DFT results

r2SCAN molecular dynamics run on Si(111) with a monolayer of H in on-top sites (one per top-layer Si), one impact of a neutral 25 eV Ar atom, θi = 0°, b = 1.72 Å from H at +1.5 Å and 1.72 Å from Si at 0 Å relative to the top, T_slab = 0 K, depth positive below the host's top atom and negative above (remark: one trajectory, not a mean) finished: projectile dNN (t = 39.7 fs) = 2.14 angstrom, projectile dNN (t = 47.6 fs) = 2.27 angstrom, projectile dNN (t = 75.4 fs) = 1.75 angstrom, projectile dNN (t = 205.8 fs) = 2.31 angstrom, projectile dNN (t = 369.1 fs) = 2.39 angstrom, projectile dNN (t = 532.1 fs) = 2.63 angstrom